DFT results

## 2H-CuInO2 in P6_3/mmc
GW (G₀W₀@PBE) results
computed band gap: 1.5 eV

## Ba2TiSnO6 in P4/mmm, -1.2% uniaxial strain along [001]
LDA+U results
computed band gap: 2.4 eV